Calculated properties

When the process SnClBr3(g) + e⁻ → SnClBr2(g) + Br⁺(g) + 2e⁻ is calculated with PBE0-D3(BJ)//ωB97X-D3(BJ) (remark: not checked against measurements), the 0 K thermochemical threshold energy is 14.68 eV.
When the gas-phase dissociative electron attachment e⁻ + AsHPh → AsH + Ph⁻ is calculated with B2GP-PLYP-D3(BJ)//ωB97X-D3(BJ) (remark: not checked against measurements), the 0 K thermochemical threshold energy is 2.01 eV.
We ran CCSD(T)//ωB97X-D3(BJ) on OH⁻ formation from gaseous PH(OH) by electron-induced ion-pair dissociation, leaving PH⁺ (remark: not checked against measurements) and found that its 0 K thermochemical threshold energy is 12.09 eV.
We ran CCSD(T)//ωB97X-D3(BJ) on electron ionization of gaseous RhCl with loss of a neutral chlorine atom to leave Rh⁺ + 2e⁻ (remark: not checked against measurements; an atom's spin-orbit lowering may be too small) and found that its 0 K thermochemical threshold energy is 10.90 eV.
We ran PBE0-D3(BJ)//ωB97X-D3(BJ) on the gas-phase dissociative electron attachment e⁻ + In(CF3)3 → In(CF3)2⁻ + CF3 (remark: not checked against measurements) and found that its 0 K thermochemical threshold energy is -0.49 eV.
When the capture of a free electron by vapor-phase HCOOH with dissociation to HCO⁻ + OH (parent molecule: formic acid) is calculated with CCSD(T)//ωB97X-D3(BJ) (remark: not checked against measurements), the 0 K thermochemical threshold energy is 4.30 eV.
We ran PBE0-D3(BJ)//ωB97X-D3(BJ) on the gas-phase dissociative ionization e⁻ + Si(vinyl)Cl → Si(vinyl)⁺ + Cl + 2 e⁻ (remark: not checked against measurements) and found that its 0 K thermochemical threshold energy is 11.32 eV.
We ran ωB97M-V//ωB97X-D3(BJ) on the gas-phase dissociative electron attachment e⁻ + SnCl4(NHMe2) → SnCl3(NHMe2) + Cl⁻ (remark: not checked against measurements) and found that its 0 K thermochemical threshold energy is -0.20 eV.
When the gas-phase ion-pair formation e⁻ + IrCp(CO)(NMe3) → IrCp(CO)⁻ + NMe3⁺ + e⁻ is calculated with ωB97M-V//ωB97X-D3(BJ) (remark: not checked against measurements), the 0 K thermochemical threshold energy is 7.93 eV.
When the capture of a free electron by vapor-phase Ru(CO)3(NH3) with dissociation to Ru(CO)3⁻ + NH3 is calculated with B2GP-PLYP-D3(BJ)//ωB97X-D3(BJ) (remark: not checked against measurements), the 0 K thermochemical threshold energy is -0.42 eV.
When the gas-phase dissociative electron attachment e⁻ + Et2S → CH3CH2S + C2H5⁻ (parent molecule: diethyl sulfide) is calculated with B2GP-PLYP-D3(BJ)//ωB97X-D3(BJ) (remark: not checked against measurements), the 0 K thermochemical threshold energy is 3.28 eV.
When dissociative electron attachment to gas-phase B(CF3)3 forming CF3⁻ and B(CF3)2 is calculated with PBE0-D3(BJ)//ωB97X-D3(BJ) (remark: not checked against measurements), the 0 K thermochemical threshold energy is 2.61 eV.
When the gas-phase ion-pair formation e⁻ + Co(CO)(NO)(N2) → Co(NO)(N2)⁻ + CO⁺ + e⁻ is calculated with ωB97M-V//ωB97X-D3(BJ) (remark: not checked against measurements; spin-contaminated), the 0 K thermochemical threshold energy is 14.36 eV.
We ran PBE0-D3(BJ)//ωB97X-D3(BJ) on e + NI → N+ + I- + e (ion-pair production, gas phase) (remark: not checked against measurements) and found that its 0 K thermochemical threshold energy is 13.56 eV.
When the gas-phase dissociative ionization e⁻ + SiH2(NiPr2) → SiH2 + NiPr2⁺ (rearranged) + 2 e⁻ is calculated with r²SCAN-D4//ωB97X-D3(BJ) (remark: not checked against measurements), the 0 K thermochemical threshold energy is 8.28 eV.
When the gas-phase ion-pair formation e⁻ + 1-C6H12 → CH3CH2CHCH2CHCH2⁺ + H⁻ + e⁻ (parent molecule: 1-hexene) is calculated with PBE0-D3(BJ)//ωB97X-D3(BJ) (remark: not checked against measurements), the 0 K thermochemical threshold energy is 10.12 eV.
When the gas-phase ion-pair formation e⁻ + GeMe3(Me-amd) → GeMe3⁺ + Me-amd⁻ + e⁻ (Me-amd: N,N'-dimethylacetamidinato) is calculated with ωB97M-V//ωB97X-D3(BJ) (remark: not checked against measurements), the 0 K thermochemical threshold energy is 7.95 eV.
When the electron-attachment-induced fragmentation of vapor-phase AlBr2I into AlBr2⁻ and neutral I is calculated with CCSD(T)//ωB97X-D3(BJ) (remark: not checked against measurements), the 0 K thermochemical threshold energy is 0.87 eV.
When the gas-phase dissociative electron attachment e⁻ + C6H5Cl → Ph⁻ + Cl (parent molecule: chlorobenzene) is calculated with CCSD(T)//ωB97X-D3(BJ) (remark: not checked against measurements), the 0 K thermochemical threshold energy is 3.00 eV.
We ran r²SCAN-D4//ωB97X-D3(BJ) on the gas-phase ion-pair formation e⁻ + BMe → B⁺ + CH3⁻ + e⁻ (remark: not checked against measurements) and found that its 0 K thermochemical threshold energy is 12.62 eV.
We ran ωB97M-V//ωB97X-D3(BJ) on MgH⁻ formation by dissociative electron capture in gaseous MgH(vinyl) with loss of a C2H3 radical (remark: not checked against measurements) and found that its 0 K thermochemical threshold energy is 2.30 eV.
When the formation of the NH2⁺/CoCl2⁻ ion pair in electron collisions with free CoCl2(NH2) molecules is calculated with CCSD(T)//ωB97X-D3(BJ) (remark: not checked against measurements), the 0 K thermochemical threshold energy is 10.08 eV.
We ran r²SCAN-D4//ωB97X-D3(BJ) on the formation of the CO⁺/MnBr(CO)3⁻ ion pair in electron collisions with free MnBr(CO)4 molecules (remark: not checked against measurements; the double hybrid and the other functionals disagree) and found that its 0 K thermochemical threshold energy is 12.71 eV.
We ran ωB97M-V//ωB97X-D3(BJ) on the gas-phase dissociative electron attachment e⁻ + SeOBr2 → SeOBr⁻ + Br (remark: not checked against measurements; a ground state's spin is unsure) and found that its 0 K thermochemical threshold energy is -0.74 eV.